Formula	Space group	Method	Specific surface energy [J m-2]
Fe3Pd4(111) slab	#12	r2SCAN meta-GGA	1.8